Computed values

Au₅Mo in No. 10 by DFT-r2SCAN => net magnetic moment μ 0.52 μB per atom
WMnBaO₆ in No. 149, -1% uniaxial deformation along [112̄0] by LAK => net magnetic moment μ 0.33 μB per atom